r2SCAN meta-GGA run on Tl3YLa2Se6 in C2/m, No. 12 finished: La–neighbour distance averaged over the 6 closest atoms = 3.018 Å, Y–neighbour distance averaged over the 6 closest atoms = 2.902 Å
r2SCAN meta-GGA run on La5Si2O12 in C2/m, No. 12 finished: La–neighbour distance averaged over the 6 closest atoms = 2.446 Å